Simulation summary

We ran MACE-MPA-0 (machine-learned potential) on PdNi in P-6m2, No. 187 and found that its elastic constant C44 is 56.59 GPa, its Poisson's ratio (Hill average) is 0.329, its longitudinal speed of sound in a polycrystal is 4.989 km/s, its transverse speed of sound in a polycrystal is 2.519 km/s and its elastic Debye temperature is 354.2 K.
We ran SevenNet-0 (machine-learned potential) on TaNbCSi in R3m, No. 160 and found that its elastic constant C44 is 85.00 GPa, its Poisson's ratio (Hill average) is 0.357, its longitudinal speed of sound in a polycrystal is 5.622 km/s, its transverse speed of sound in a polycrystal is 2.652 km/s and its elastic Debye temperature is 366.6 K.